Computed values

With r2SCAN, we obtain for a W dopant on a B site in c-boron arsenide (q = -1, off-site relaxation to a geometry resembling W_i + neighboring vacancy) (remark: rough, as its electronic state depends on the k-points) a length of each of the 2nd through 3rd shortest W–As contacts, counting neighbors of W and of its unrelaxed position of 2.48 Å, a W–As bond-stretching force constant k (2nd–3rd closest As among the neighbours of W and of its original site) of 9.5 eV/Å², a distance r(W–As) to the 4th–5th closest As (counting the neighbours of W and those of its starting position) of 2.59 Å, a W–As stretching force constant for the 4th to 5th nearest As among the neighbors of W and of its initial site of 8.2 eV/Å², a 6th shortest W···As contact distance among As atoms adjacent to W or to its initial position of 2.64 Å and a radial force constant for the 6th shortest W–As contact (counting As atoms neighbouring W or its unrelaxed site) of 7.5 eV/Å².